Ca3Sc2ZrAs6 (C2/m)
functional: r2SCAN
ε″ (interband, 3 eV): 5.5
ε″ (interband, 5 eV): 9.7

FeZn6 (Fm-3m)
functional: r2SCAN
bulk elastic modulus: 95 GPa